Computed values

At the r2SCAN with HSE06 band edges level, a Pt-for-Si substitution (Pt_Si) in zinc-blende Ge₀.₅Si₀.₅ in F4̄3m, cubic shows a ZPL (e⁻ capture at q = +1) of 0.79 eV.